Calculated properties

Calculations on a surface In atom (bonded to 4 O, and to F of the adsorbate; 4.1 Å below the adsorbate-free surface's top heavy atom) beside reacted HF (split into F (on In and Zn) and H (on O)) on pristine am-InGaZnO4 surface (coverage 0.86 × 10¹⁴ cm⁻²) with r2SCAN+rVV10 (remark: one small patch, and a learned potential made the glass; other products may be lower) yield a minimum bond distance r_min(In–O) of 2.07 Å, a longest In–O bond of 2.34 Å and an indium–fluorine bond distance to the adsorbate of 2.13 Å.

Calculations on a surface In atom (bonded to 6 O; 1.1 Å below the surface's top heavy atom; one of 3 alike) of bare bixbyite In2O3(111) with r2SCAN+rVV10 yield a minimum bond distance r_min(In–O) of 2.14 Å and a longest In–O bond of 2.36 Å.